Relaxed structures from a DFT study of Li on Mg's site in MgZnO2 (Pmc21)

They can include metastable forms and reference structures, such as a clean host or a free molecule. Learned potentials proposed many of the starting structures, and made any amorphous part.

A periodic cell (LiMg15O32Zn16, charge -1), relaxed in r2SCAN with forces of up to 0.11 eV/Å left:
64
Lattice="-6.5291 5.614 5.1527 -6.5291 5.614 -5.1527 -6.5291 -5.614 5.1527" pbc="T T T"
Mg -9.783 4.663 -2.576
Mg -6.526 4.694 -2.608
O -8.147 3.763 -1.988
O -4.904 3.763 -1.989
O -9.779 6.533 -1.972
Mg -9.827 0.957 -0.003
Mg -6.526 0.954 -0.006
Mg -3.225 0.957 -0.003
Zn -11.44 3.715 0.004
Zn -8.16 3.745 0.006
Zn -4.892 3.745 0.004
Mg -9.787 6.579 -0.003
Zn -11.445 9.391 0.003
O -8.165 1.848 0.574
O -4.886 1.849 0.574
O -11.42 1.871 0.59
O -13.055 4.726 0.594
O -9.793 4.706 0.596
O -6.526 4.676 0.633
O -11.418 7.481 0.578
O -13.055 10.298 0.598
Zn -14.651 1.859 2.538
Zn -11.459 1.859 2.538
Mg -9.798 -0.951 2.575
Mg -6.526 -0.956 2.577
Zn -8.175 1.864 2.566
Zn -4.878 1.865 2.566
Mg -13.055 4.66 2.564
Mg -9.798 4.656 2.568
Mg -6.526 4.668 2.624
Zn -14.686 7.494 2.568
Zn -11.424 7.495 2.568
O -8.165 -1.843 3.158
O -4.887 -1.843 3.159
O -13.055 0.916 3.248
O -9.803 0.918 3.181
O -6.526 0.923 3.167
O -8.172 3.744 3.156
O -4.88 3.745 3.155
O -14.68 3.756 3.163
O -11.43 3.756 3.163
O -16.307 6.53 3.174
O -13.055 6.532 3.175
O -9.804 6.53 3.174
Li -6.526 -4.642 5.135
Mg -6.526 0.976 5.142
Zn -8.141 -1.898 5.156
Mg -13.055 0.949 5.216
Mg -9.795 0.965 5.151
Zn -14.689 3.739 5.151
Zn -11.422 3.74 5.151
Zn -8.137 3.777 5.156
O -8.16 -3.743 5.742
O -9.789 -0.908 5.749
O -8.163 1.867 5.731
O -14.697 1.869 5.756
O -11.414 1.868 5.756
O -16.314 4.698 5.756
O -13.056 4.701 5.757
O -9.797 4.698 5.757
Mg -9.783 -0.958 7.721
Zn -14.667 1.862 7.771
Zn -11.443 1.863 7.77
O -13.055 0.919 8.287

A periodic cell (LiMg15O32Zn16, charge +1), relaxed in r2SCAN with forces of up to 0.15 eV/Å left:
64
Lattice="-6.5291 5.614 5.1527 -6.5291 5.614 -5.1527 -6.5291 -5.614 5.1527" pbc="T T T"
Mg -6.465 4.776 -2.484
O -8.115 3.797 -2.075
O -4.881 3.767 -1.977
O -9.818 6.535 -1.965
Zn -8.143 3.749 -0.067
Zn -11.459 4.122 -0.132
Mg -9.799 0.829 -0.01
Mg -6.563 0.979 -0.01
Mg -3.289 1.002 -0.023
Zn -4.894 3.736 0.011
Mg -9.791 6.636 -0.006
Zn -11.262 9.389 -0.001
O -8.245 1.873 0.549
O -4.936 1.861 0.592
O -13.083 4.749 0.606
O -9.786 4.712 0.56
O -6.542 4.657 0.614
O -11.458 7.53 0.58
O -12.411 -0.317 0.773
O -11.656 1.002 0.778
Mg -6.539 -0.953 2.532
Zn -8.173 1.848 2.531
Zn -14.688 1.859 2.543
Mg -9.796 4.676 2.527
Mg -9.765 -0.962 2.587
Mg -3.246 -0.925 2.55
Zn -4.903 1.879 2.571
Mg -16.317 4.645 2.573
Mg -13.06 4.665 2.577
Mg -6.518 4.664 2.589
Zn -14.704 7.494 2.608
Zn -11.45 7.505 2.583
Zn -11.497 1.785 2.699
O -11.411 3.706 3.077
O -14.678 3.754 3.139
O -4.883 -1.858 3.152
O -8.136 -1.844 3.19
O -9.788 0.922 3.196
O -6.546 0.918 3.163
O -8.165 3.756 3.151
O -4.898 3.761 3.198
O -16.331 6.53 3.191
O -13.075 6.538 3.172
O -9.832 6.524 3.159
O -13.125 0.961 3.355
Li -6.745 -4.512 4.934
Zn -8.517 3.59 5.018
Mg -6.557 1.019 5.128
Zn -14.598 3.691 5.109
Zn -11.461 3.735 5.096
Zn -8.181 -1.895 5.165
Mg -9.811 0.916 5.167
Mg -13.072 0.955 5.308
O -8.214 -3.737 5.745
O -11.396 1.89 5.742
O -13.021 4.719 5.723
O -9.832 4.737 5.737
O -9.805 -0.92 5.771
O -14.712 1.866 5.779
O -8.184 1.879 5.752
O -16.159 4.634 5.783
Zn -11.445 1.846 7.746
Zn -14.72 1.891 7.761
O -13.082 0.925 8.212

A periodic cell (LiMg15O32Zn16, atomic moments summing to 0.9 μB), relaxed in r2SCAN:
64
Lattice="-6.5291 5.614 5.1527 -6.5291 5.614 -5.1527 -6.5291 -5.614 5.1527" pbc="T T T"
Mg -6.532 4.68 -2.609
O -8.155 3.752 -1.991
O -4.909 3.752 -1.991
O -9.782 6.525 -1.978
Mg -9.828 0.943 -0.007
Mg -6.532 0.947 -0.007
Mg -3.235 0.944 -0.007
Zn -11.445 3.71 0.004
Zn -8.164 3.735 -0.001
Zn -4.901 3.735 0
Mg -9.794 6.569 -0.003
Zn -11.447 9.373 0
O -8.174 1.845 0.574
O -4.89 1.845 0.574
O -11.421 1.869 0.594
O -13.061 4.709 0.589
O -9.802 4.69 0.591
O -6.533 4.667 0.629
O -11.426 7.473 0.579
O -13.061 10.288 0.588
Zn -14.659 1.848 2.543
Zn -11.462 1.848 2.539
Mg -9.801 -0.964 2.575
Mg -6.532 -0.964 2.574
Mg -3.263 -0.965 2.574
Zn -8.178 1.858 2.564
Zn -4.886 1.857 2.564
Mg -9.803 4.644 2.569
Mg -13.061 4.652 2.566
Mg -6.532 4.654 2.621
Zn -14.693 7.485 2.567
Zn -11.428 7.485 2.567
O -8.167 -1.859 3.162
O -4.897 -1.86 3.162
O -13.06 0.913 3.238
O -9.81 0.912 3.174
O -6.532 0.917 3.162
O -14.686 3.741 3.16
O -11.436 3.739 3.159
O -8.177 3.734 3.158
O -4.887 3.734 3.157
O -16.32 6.522 3.168
O -13.061 6.527 3.17
O -9.801 6.522 3.169
Li -6.531 -4.688 5.112
Mg -9.8 0.957 5.149
Mg -6.532 0.965 5.139
Zn -14.693 3.731 5.146
Zn -11.43 3.731 5.145
Zn -8.149 -1.902 5.156
Mg -13.061 0.943 5.213
Zn -8.146 3.759 5.152
O -9.793 -0.923 5.743
O -8.166 1.859 5.732
O -8.173 -3.74 5.751
O -14.702 1.861 5.755
O -11.42 1.862 5.756
O -16.323 4.684 5.752
O -13.061 4.689 5.752
O -9.8 4.684 5.751
Mg -9.79 -0.97 7.721
Zn -14.675 1.859 7.761
Zn -11.447 1.858 7.762
O -13.061 0.914 8.288

A periodic cell (LiMg39O80Zn40, charge -1), relaxed in r2SCAN:
160
Lattice="13.0582 0 0 6.5291 5.614 -10.3053 6.5291 11.228 5.1527" pbc="T T T"
Mg 6.529 4.693 -7.767
Zn 8.129 7.468 -7.774
Zn 17.986 7.469 -7.774
Mg 9.789 4.664 -7.73
Mg 13.058 4.661 -7.725
Mg 16.327 4.664 -7.73
Zn 11.411 7.475 -7.736
Zn 14.705 7.473 -7.735
Mg 9.781 10.26 -7.734
Mg 13.058 10.261 -7.728
Mg 16.334 10.259 -7.734
Mg 19.587 10.263 -7.736
O 6.528 6.532 -7.078
O 9.785 6.532 -7.12
O 13.058 6.536 -7.129
O 16.331 6.532 -7.119
O 11.421 9.363 -7.144
O 14.695 9.362 -7.144
O 17.961 9.362 -7.129
O 21.213 9.361 -7.129
O 13.058 12.134 -7.127
O 16.33 12.134 -7.123
O 19.587 12.139 -7.118
O 22.844 12.135 -7.124
Zn 4.903 3.757 -5.153
Zn 8.155 3.757 -5.154
Mg 9.787 6.578 -5.154
Mg 13.058 6.576 -5.157
Mg 16.33 6.578 -5.154
Zn 8.156 9.359 -5.15
Zn 11.421 9.367 -5.155
Zn 14.695 9.366 -5.155
Mg 13.058 12.193 -5.153
Zn 11.423 3.75 -5.14
Zn 14.694 3.749 -5.139
Mg 6.529 6.576 -5.128
Zn 17.96 9.359 -5.15
Mg 16.325 12.186 -5.149
Mg 19.588 12.18 -5.146
Mg 22.85 12.186 -5.15
Zn 14.666 15 -5.145
Zn 17.952 14.973 -5.147
Zn 21.222 14.973 -5.147
Zn 24.509 15 -5.145
O 11.425 7.483 -4.567
O 14.691 7.482 -4.566
O 13.058 10.314 -4.552
O 11.421 13.086 -4.568
O 14.696 13.086 -4.568
O 17.959 13.086 -4.554
O 21.216 13.086 -4.554
O 13.058 15.899 -4.556
O 6.529 4.702 -4.525
O 9.788 4.708 -4.545
O 13.059 4.708 -4.55
O 16.329 4.708 -4.544
O 8.164 7.483 -4.541
O 17.953 7.483 -4.541
O 9.79 10.313 -4.541
O 16.326 10.313 -4.541
O 19.587 10.315 -4.525
O 16.331 15.918 -4.549
O 19.587 15.923 -4.547
O 22.844 15.917 -4.548
Zn 4.893 1.871 -2.57
Zn 8.164 1.872 -2.57
Mg 6.529 4.659 -2.558
Mg 9.793 4.661 -2.571
Mg 13.058 4.659 -2.573
Mg 16.323 4.661 -2.57
Zn 8.162 7.489 -2.556
Zn 11.424 7.488 -2.578
Zn 14.691 7.488 -2.577
Zn 17.955 7.489 -2.556
Mg 9.791 10.281 -2.568
Mg 13.057 10.281 -2.58
Mg 16.325 10.281 -2.568
Mg 19.587 10.279 -2.551
Zn 11.427 13.115 -2.581
Zn 14.687 13.114 -2.581
Zn 17.959 13.1 -2.558
Zn 21.216 13.1 -2.558
Zn 11.45 1.863 -2.532
Zn 14.664 1.863 -2.532
O 4.897 3.755 -1.982
O 8.161 3.755 -1.981
O 11.422 3.769 -1.994
O 14.693 3.769 -1.994
O 6.529 6.533 -1.956
O 9.796 6.536 -1.966
O 13.057 6.541 -1.976
O 16.319 6.537 -1.966
O 8.164 9.373 -1.97
O 11.427 9.373 -1.99
O 14.689 9.374 -1.99
O 17.952 9.373 -1.97
O 9.798 12.152 -1.965
O 13.057 12.15 -1.974
O 16.318 12.152 -1.965
O 11.432 14.992 -1.986
O 14.683 14.992 -1.986
O 17.953 14.987 -1.984
O 21.221 14.987 -1.983
O 19.587 12.148 -1.939
Mg 3.23 0.952 -0.003
Mg 6.529 0.954 0
Mg 9.829 0.952 -0.002
Li 13.058 0.962 -0.021
Zn 4.881 3.736 0.01
Zn 8.177 3.735 0.011
Zn 11.45 3.704 0.004
Zn 14.668 3.703 0.004
Mg 6.53 6.561 0.015
Mg 9.799 6.563 0.007
Mg 13.059 6.572 -0.004
Mg 16.319 6.564 0.006
Zn 8.158 9.361 0.027
Zn 11.424 9.366 0.002
Zn 14.692 9.366 0.002
Zn 17.96 9.361 0.027
Mg 9.793 12.196 0.012
Mg 13.058 12.194 -0.002
Mg 16.324 12.196 0.012
Mg 19.588 12.188 0.052
O 4.892 1.849 0.582
O 8.168 1.849 0.583
O 1.643 1.868 0.591
O 11.416 1.869 0.591
O 3.257 4.698 0.603
O 6.529 4.684 0.605
O 9.801 4.697 0.603
O 13.059 4.716 0.602
O 8.165 7.469 0.592
O 11.427 7.482 0.587
O 14.69 7.483 0.587
O 17.953 7.469 0.591
O 9.798 10.317 0.607
O 13.058 10.319 0.601
O 16.32 10.317 0.606
O 19.588 10.303 0.629
O 11.431 13.099 0.588
O 14.686 13.098 0.588
O 17.946 13.103 0.597
O 21.229 13.102 0.597
Zn 4.893 7.477 2.585
Zn 8.165 7.477 2.586
Zn 11.429 7.478 2.578
Zn 14.687 7.478 2.578
Mg 6.529 10.283 2.629
Mg 9.795 10.273 2.584
Mg 13.058 10.273 2.575
Mg 16.321 10.272 2.583
O 19.586 12.146 3.129
O 8.174 9.352 3.159
O 11.431 9.36 3.165
O 14.684 9.361 3.165
O 17.942 9.352 3.159
O 9.803 12.143 3.173
O 13.058 12.143 3.179
O 16.312 12.142 3.173

A periodic cell (LiMg39O80Zn40, charge +1), relaxed in r2SCAN:
160
Lattice="13.0582 0 0 6.5291 5.614 -10.3053 6.5291 11.228 5.1527" pbc="T T T"
O 7.188 5.302 -9.536
O 7.951 6.624 -9.529
Zn 17.954 7.502 -7.757
Mg 9.844 4.641 -7.709
Mg 13.086 4.664 -7.725
Mg 16.352 4.689 -7.717
Zn 11.423 7.482 -7.722
Zn 14.691 7.497 -7.738
Mg 9.8 10.258 -7.716
Mg 13.064 10.28 -7.735
Mg 16.321 10.291 -7.721
Mg 19.579 10.258 -7.717
Mg 6.611 4.776 -7.635
Zn 8.114 7.401 -7.597
O 21.222 9.313 -7.2
O 9.802 6.519 -7.106
O 13.058 6.539 -7.139
O 16.315 6.551 -7.128
O 11.437 9.368 -7.147
O 14.69 9.378 -7.143
O 17.945 9.385 -7.129
O 19.612 12.135 -7.13
O 22.868 12.14 -7.125
O 13.067 12.158 -7.13
O 16.322 12.166 -7.106
O 6.466 6.586 -6.98
Zn 24.162 14.822 -5.274
Zn 14.705 3.745 -5.174
Zn 4.923 3.754 -5.193
Mg 13.071 6.572 -5.169
Mg 16.325 6.593 -5.165
Zn 8.167 9.331 -5.168
Zn 11.451 9.349 -5.155
Zn 14.694 9.366 -5.155
Mg 9.797 12.136 -5.15
Mg 13.084 12.197 -5.163
Mg 19.616 12.158 -5.156
Zn 18.069 14.905 -5.169
Zn 14.867 14.997 -5.164
Zn 21.203 14.971 -5.158
Zn 8.182 3.744 -5.125
Zn 11.441 3.746 -5.146
Mg 9.814 6.562 -5.13
Zn 17.946 9.37 -5.148
Mg 16.328 12.197 -5.132
Mg 6.502 6.59 -5.039
O 13.084 4.702 -4.564
O 16.347 4.704 -4.591
O 8.18 7.467 -4.554
O 11.448 7.473 -4.561
O 14.69 7.483 -4.565
O 9.799 10.281 -4.563
O 13.063 10.331 -4.552
O 19.613 10.291 -4.558
O 17.992 13.047 -4.555
O 11.437 13.092 -4.575
O 21.248 13.088 -4.58
O 14.683 13.154 -4.563
O 6.536 4.689 -4.54
O 9.81 4.696 -4.536
O 17.924 7.503 -4.518
O 16.314 10.325 -4.545
O 16.496 15.84 -4.518
O 19.627 15.943 -4.545
O 22.849 15.961 -4.542
Zn 14.674 1.832 -2.579
Zn 4.885 1.864 -2.595
Zn 8.149 1.875 -2.575
Zn 11.412 1.882 -2.588
Mg 6.532 4.648 -2.567
Mg 9.797 4.662 -2.567
Mg 13.048 4.655 -2.608
Mg 16.345 4.656 -2.626
Zn 8.177 7.488 -2.564
Zn 11.442 7.481 -2.574
Zn 14.692 7.48 -2.581
Mg 9.807 10.263 -2.584
Mg 13.071 10.275 -2.581
Mg 16.325 10.275 -2.577
Mg 19.597 10.27 -2.578
Zn 11.45 13.113 -2.56
Zn 14.698 13.119 -2.56
Zn 17.981 13.088 -2.56
Zn 21.226 13.095 -2.578
Zn 17.94 7.491 -2.544
O 11.499 15.021 -2.068
O 4.891 3.744 -1.998
O 14.703 3.744 -1.992
O 8.164 3.756 -1.984
O 11.43 3.766 -1.991
O 6.532 6.53 -1.989
O 9.805 6.537 -1.971
O 13.071 6.514 -1.962
O 16.312 6.506 -1.962
O 8.173 9.37 -1.992
O 11.442 9.366 -1.992
O 14.696 9.36 -1.992
O 17.959 9.376 -1.987
O 9.82 12.148 -2.004
O 19.613 12.137 -1.958
O 13.07 12.151 -1.982
O 16.324 12.152 -1.989
O 14.721 14.995 -1.966
O 18.001 14.969 -1.976
O 21.257 14.982 -2.009
Li 12.847 1.108 -0.206
Zn 14.671 4.098 -0.119
Mg 3.285 0.813 -0.006
Mg 6.499 0.97 0.002
Mg 9.78 1 -0.007
Zn 4.905 3.726 -0.018
Zn 11.387 3.736 -0.006
Zn 8.162 3.761 0.006
Mg 6.542 6.576 -0.015
Mg 9.791 6.588 -0.001
Mg 13.033 6.614 0.004
Mg 16.346 6.601 0.001
Zn 8.167 9.37 -0.007
Zn 11.43 9.373 -0.004
Zn 14.695 9.359 -0.01
Zn 17.973 9.378 -0.006
Mg 9.799 12.19 -0.027
Mg 13.064 12.187 -0.005
Mg 16.324 12.193 -0.017
Mg 19.595 12.187 0.03
O 4.825 1.854 0.586
O 8.127 1.878 0.578
O 11.372 1.904 0.599
O 3.265 4.697 0.612
O 6.508 4.705 0.596
O 9.781 4.727 0.611
O 13.039 4.717 0.611
O 8.161 7.49 0.591
O 11.414 7.496 0.598
O 14.696 7.467 0.587
O 17.973 7.488 0.582
O 9.8 10.325 0.594
O 13.07 10.314 0.597
O 16.329 10.315 0.58
O 19.599 10.304 0.61
O 11.427 13.103 0.56
O 14.692 13.086 0.587
O 17.948 13.094 0.568
O 21.242 13.102 0.578
Mg 16.326 10.306 2.535
Zn 4.915 7.465 2.551
Zn 8.172 7.499 2.576
Zn 11.436 7.471 2.586
Zn 14.703 7.485 2.576
Mg 6.55 10.301 2.58
Mg 9.819 10.266 2.557
Mg 13.078 10.278 2.567
O 19.563 12.167 3.08
O 8.175 9.387 3.187
O 11.454 9.36 3.151
O 14.721 9.371 3.159
O 17.965 9.378 3.162
O 9.787 12.136 3.193
O 13.041 12.148 3.179
O 16.308 12.152 3.175

A periodic cell (LiMg15O32Zn16, charge +1), relaxed in HSE06 with forces of up to 0.47 eV/Å left:
64
Lattice="-6.5291 5.614 5.1527 -6.5291 5.614 -5.1527 -6.5291 -5.614 5.1527" pbc="T T T"
Mg -6.46 4.775 -2.476
O -8.114 3.799 -2.068
O -4.879 3.764 -1.973
O -9.822 6.537 -1.967
Zn -8.148 3.749 -0.06
Zn -11.458 4.115 -0.129
Mg -9.787 0.813 -0.012
Mg -6.559 0.975 -0.01
Mg -3.289 0.992 -0.019
Zn -4.895 3.737 0.013
Mg -9.787 6.637 -0.007
Zn -11.257 9.387 -0.005
O -8.242 1.872 0.551
O -4.933 1.865 0.592
O -13.071 4.749 0.6
O -9.795 4.712 0.558
O -6.543 4.655 0.61
O -11.459 7.531 0.578
O -12.406 -0.305 0.775
O -11.656 0.999 0.777
Mg -6.543 -0.953 2.534
Mg -3.246 -0.925 2.547
Zn -14.691 1.862 2.542
Zn -8.171 1.851 2.529
Mg -9.799 4.679 2.527
Mg -9.762 -0.964 2.59
Zn -4.904 1.883 2.569
Mg -16.316 4.651 2.575
Mg -13.061 4.668 2.574
Mg -6.523 4.668 2.585
Zn -14.703 7.498 2.605
Zn -11.45 7.507 2.582
Zn -11.491 1.786 2.71
O -11.413 3.706 3.085
O -14.678 3.755 3.14
O -4.884 -1.854 3.162
O -8.137 -1.848 3.195
O -9.786 0.924 3.193
O -6.546 0.921 3.162
O -8.17 3.754 3.16
O -4.9 3.764 3.199
O -16.334 6.539 3.189
O -13.075 6.542 3.169
O -9.833 6.528 3.159
O -13.121 0.965 3.344
Li -6.746 -4.519 4.931
Zn -8.506 3.591 5.019
Mg -6.563 1.023 5.129
Zn -14.603 3.691 5.11
Zn -11.468 3.738 5.105
Zn -8.176 -1.895 5.168
Mg -9.812 0.909 5.166
Mg -13.075 0.954 5.301
O -8.216 -3.737 5.745
O -11.397 1.888 5.738
O -13.029 4.714 5.723
O -9.828 4.72 5.731
O -9.803 -0.927 5.771
O -14.711 1.869 5.777
O -8.19 1.884 5.75
O -16.164 4.623 5.783
Zn -11.447 1.852 7.74
Zn -14.719 1.89 7.756
O -13.082 0.93 8.21

A periodic cell (LiMg15O32Zn16, charge -1), relaxed in HSE06:
64
Lattice="-6.5291 5.614 5.1527 -6.5291 5.614 -5.1527 -6.5291 -5.614 5.1527" pbc="T T T"
Mg -9.788 4.662 -2.577
Mg -6.526 4.691 -2.61
O -8.152 3.762 -1.986
O -4.9 3.761 -1.986
O -9.784 6.533 -1.976
Mg -9.822 0.957 -0.002
Mg -6.526 0.954 -0.005
Mg -3.23 0.958 -0.002
Zn -11.439 3.712 0.006
Zn -8.158 3.747 0.005
Zn -4.894 3.747 0.006
Mg -9.787 6.578 -0.003
Zn -11.444 9.39 0.006
O -11.412 1.874 0.594
O -8.162 1.855 0.579
O -4.89 1.855 0.579
O -13.055 4.716 0.596
O -9.792 4.703 0.595
O -6.526 4.679 0.627
O -11.421 7.48 0.582
O -13.055 10.288 0.596
Zn -14.655 1.859 2.537
Zn -11.455 1.858 2.537
Mg -9.793 -0.952 2.576
Mg -6.526 -0.955 2.576
Zn -8.172 1.87 2.569
Zn -4.88 1.87 2.569
Mg -13.055 4.663 2.567
Mg -9.797 4.658 2.569
Mg -6.526 4.673 2.62
Zn -14.688 7.495 2.57
Zn -11.422 7.495 2.57
O -8.161 -1.848 3.163
O -4.891 -1.848 3.163
O -13.055 0.919 3.234
O -9.797 0.92 3.177
O -6.526 0.926 3.166
O -8.17 3.747 3.159
O -4.882 3.746 3.16
O -14.681 3.755 3.164
O -11.429 3.754 3.164
O -16.308 6.532 3.173
O -13.055 6.537 3.172
O -9.802 6.532 3.173
Li -6.526 -4.647 5.132
Mg -6.526 0.969 5.143
Zn -8.142 -1.902 5.159
Mg -13.055 0.953 5.205
Mg -9.793 0.963 5.15
Zn -14.69 3.738 5.151
Zn -11.421 3.738 5.151
Zn -8.137 3.776 5.158
O -8.169 -3.74 5.746
O -9.789 -0.911 5.749
O -8.161 1.867 5.735
O -14.697 1.869 5.756
O -11.413 1.869 5.755
O -16.313 4.696 5.755
O -13.055 4.697 5.753
O -9.797 4.696 5.755
Mg -9.784 -0.956 7.722
Zn -14.666 1.862 7.769
Zn -11.444 1.862 7.768
O -13.055 0.923 8.277

A periodic cell (LiMg15O32Zn16, net moment 1 μB), relaxed in HSE06 with forces of up to 0.14 eV/Å left:
64
Lattice="-6.5291 5.614 5.1527 -6.5291 5.614 -5.1527 -6.5291 -5.614 5.1527" pbc="T T T"
Mg -9.78 4.672 -2.569
Mg -6.525 4.672 -2.625
O -8.147 3.76 -1.987
O -4.903 3.76 -1.988
O -9.775 6.54 -1.969
Mg -9.811 0.954 0.007
Mg -6.525 0.957 0.005
Mg -3.24 0.953 0.006
Zn -11.438 3.725 0.013
Zn -8.163 3.746 0.002
Zn -4.888 3.745 0.001
Mg -13.055 6.586 0.002
Mg -9.793 6.571 0.001
Zn -11.427 9.381 0.011
Li -13.054 0.973 0.261
O -11.418 1.87 0.574
O -8.161 1.862 0.586
O -4.89 1.862 0.586
O -13.055 4.715 0.6
O -9.792 4.7 0.596
O -6.525 4.698 0.637
O -11.416 7.484 0.592
O -13.054 10.307 0.56
Zn -14.669 1.866 2.534
Zn -11.44 1.866 2.533
Mg -9.799 -0.942 2.583
Mg -6.526 -0.94 2.581
Zn -8.175 1.859 2.574
Zn -4.876 1.86 2.574
Mg -6.527 4.564 2.603
Mg -16.307 4.651 2.569
Mg -13.054 4.658 2.571
Mg -9.801 4.652 2.569
Zn -14.671 7.492 2.578
Zn -11.438 7.492 2.577
O -8.161 -1.845 3.166
O -4.891 -1.844 3.165
O -13.054 0.913 3.188
O -9.806 0.926 3.183
O -6.525 0.933 3.176
O -14.68 3.746 3.169
O -11.428 3.746 3.168
O -8.179 3.74 3.167
O -4.873 3.742 3.166
O -16.306 6.526 3.178
O -13.054 6.528 3.184
O -9.804 6.527 3.178
Mg -13.055 0.946 5.145
Zn -14.683 3.752 5.149
Zn -11.426 3.752 5.149
Zn -8.142 -1.889 5.166
Mg -9.786 0.958 5.153
Zn -8.153 3.768 5.165
O -8.162 -3.743 5.728
O -9.789 -0.914 5.749
O -8.164 1.87 5.746
O -14.678 1.861 5.766
O -11.431 1.86 5.765
O -16.306 4.693 5.763
O -13.054 4.697 5.76
O -9.804 4.692 5.764
Zn -14.774 1.92 7.733
Zn -11.335 1.921 7.732
O -13.054 0.942 8.132

A periodic cell (LiMg15O32Zn16, net moment 1 μB), relaxed in HSE06 with forces of up to 0.15 eV/Å left:
64
Lattice="-6.5291 5.614 5.1527 -6.5291 5.614 -5.1527 -6.5291 -5.614 5.1527" pbc="T T T"
Mg -6.531 4.67 -2.607
O -8.16 3.751 -1.987
O -4.904 3.751 -1.986
O -9.786 6.524 -1.986
Mg -9.822 0.937 -0.011
Mg -6.532 0.949 -0.005
Mg -3.242 0.937 -0.012
Zn -11.445 3.718 0.003
Zn -8.16 3.735 0
Zn -4.904 3.735 0
Mg -9.794 6.569 -0.005
Zn -11.447 9.368 0.001
O -8.177 1.849 0.58
O -4.888 1.849 0.58
O -11.416 1.879 0.604
O -13.062 4.704 0.592
O -9.802 4.686 0.591
O -6.532 4.672 0.623
O -11.426 7.47 0.582
O -13.061 10.283 0.591
Mg -9.797 -0.969 2.572
Mg -6.532 -0.965 2.568
Mg -3.267 -0.97 2.572
Zn -14.665 1.85 2.551
Zn -11.457 1.85 2.551
Zn -8.172 1.862 2.567
Zn -4.892 1.862 2.567
Mg -9.8 4.646 2.571
Mg -13.061 4.658 2.571
Mg -6.532 4.656 2.617
Zn -14.694 7.487 2.568
Zn -11.428 7.487 2.568
O -8.164 -1.862 3.167
O -4.901 -1.862 3.168
O -13.061 0.913 3.224
O -9.806 0.91 3.168
O -6.532 0.914 3.163
O -14.687 3.741 3.157
O -11.436 3.741 3.157
O -8.175 3.735 3.16
O -4.889 3.736 3.16
O -16.324 6.525 3.167
O -13.061 6.532 3.172
O -9.798 6.525 3.166
Li -6.53 -4.693 5.113
Mg -9.798 0.956 5.148
Mg -6.532 0.964 5.142
Zn -14.692 3.728 5.145
Zn -11.431 3.728 5.145
Zn -8.149 -1.896 5.154
Mg -13.061 0.946 5.203
Zn -8.146 3.755 5.153
O -9.792 -0.927 5.743
O -8.166 1.857 5.735
O -16.324 4.681 5.749
O -13.061 4.689 5.746
O -9.799 4.681 5.749
O -8.178 -3.734 5.756
O -14.703 1.859 5.752
O -11.419 1.859 5.754
Mg -9.793 -0.968 7.723
Zn -14.676 1.862 7.754
Zn -11.446 1.862 7.755
O -13.061 0.919 8.289

A periodic cell (LiMg15O32Zn16, charge +1), relaxed in DD-RSH-CAM:
64
Lattice="-6.5291 5.614 5.1527 -6.5291 5.614 -5.1527 -6.5291 -5.614 5.1527" pbc="T T T"
Mg -6.451 4.78 -2.458
O -8.112 3.805 -2.065
O -4.879 3.766 -1.967
O -9.815 6.54 -1.966
Zn -8.156 3.745 -0.051
Zn -11.456 4.144 -0.148
Mg -9.774 0.796 -0.014
Mg -6.55 0.965 -0.016
Mg -3.287 0.985 -0.021
Zn -4.894 3.729 0.02
Mg -9.785 6.629 -0.009
Zn -11.253 9.391 -0.011
O -8.233 1.858 0.55
O -4.931 1.854 0.592
O -9.795 4.719 0.566
O -6.545 4.656 0.607
O -13.074 4.757 0.596
O -11.457 7.531 0.574
O -12.377 -0.289 0.803
O -11.642 0.973 0.791
Mg -6.55 -0.94 2.541
Mg -3.242 -0.916 2.544
Zn -8.177 1.849 2.53
Zn -14.688 1.867 2.54
Mg -9.813 4.685 2.529
Mg -9.768 -0.964 2.586
Zn -4.904 1.88 2.572
Mg -13.064 4.672 2.564
Mg -6.524 4.681 2.578
Zn -14.7 7.5 2.603
Zn -11.445 7.506 2.584
Zn -11.483 1.778 2.731
O -4.885 -1.841 3.146
O -11.423 3.709 3.094
O -14.683 3.765 3.137
O -8.178 3.758 3.145
O -8.143 -1.843 3.184
O -9.784 0.915 3.203
O -6.548 0.929 3.167
O -4.9 3.769 3.192
O -16.33 6.536 3.195
O -13.074 6.539 3.169
O -9.832 6.527 3.162
O -13.118 0.962 3.344
Li -6.739 -4.536 4.947
Zn -8.519 3.584 5.003
Mg -6.562 1.02 5.13
Zn -14.606 3.693 5.113
Zn -11.475 3.742 5.117
Zn -8.179 -1.891 5.16
Mg -9.813 0.905 5.168
Mg -13.081 0.946 5.289
O -8.225 -3.734 5.74
O -11.404 1.878 5.729
O -8.192 1.879 5.743
O -13.037 4.714 5.735
O -9.834 4.715 5.732
O -9.804 -0.922 5.77
O -14.711 1.863 5.769
O -16.165 4.618 5.782
Mg -9.791 -0.955 7.717
Zn -11.446 1.852 7.733
Zn -14.714 1.887 7.753
O -13.081 0.932 8.217
